Calculated properties

[HISS] monoclinic HfO2 (space group P21/c), In on Hf's site, net spin 1 μB at charge 0 and 0 μB at charge -1 (remark: the same atoms are lower as another defect; from an extrapolated curve; such values missed their lab check): relaxation energy (charge 0, from the geometry of charge -1) = 1.31 eV, Huang Rhys factor (charge 0, from the geometry of charge -1) = 40
[r2SCAN with half a core hole] amorphous In-Ga-Zn oxide (In:Ga:Zn = 3:1:1), O atom (neighbours Ga at 1.90 Å (which has 4 O), In at 2.22 Å (6 O), In at 2.32 Å (6 O)), defect-free, quenched sample 4, 1 eV broadening, energy scale calibrated to ZnO's measured peak (remark: not checked against measurements; a learned potential made the glass): peak cross-section of the O K-edge absorption (1st of 3 peaks) = 1.36 Mb, peak cross-section of the O K-edge absorption (2nd of 3 peaks) = 1.01 Mb, peak cross-section of the O K-edge absorption (3rd of 3 peaks) = 0.50 Mb